Calculated properties

## ordered SnS0.5Se0.5 in Pmn2_1, #31
r2SCAN+rVV10 results
volume: 25.9 Å³/atom

## Mo1 O7 Sr3 Ti1 in I4mm, #107, +3% equibiaxial strain in (100)
PET-OMat-S (machine-learned potential) results
volume: 14.3 Å³/atom

## Hf2 O8 Si1 Zr1 in Cm, #8
LDA results
volume: 11.8 Å³/atom

## Ag1 Au1 Mg2 in Fm-3m, #225, -3% equibiaxial strain in (111)
LDA results
volume: 16.0 Å³/atom